With r2SCAN+rVV10, we obtain for ZrSiO4 (110) with a tetragonal YSi2 (103) overlayer a shortest nearest-neighbor distance across the interface of 1.82 Å and an interface dipole Δ of -0.224 eV.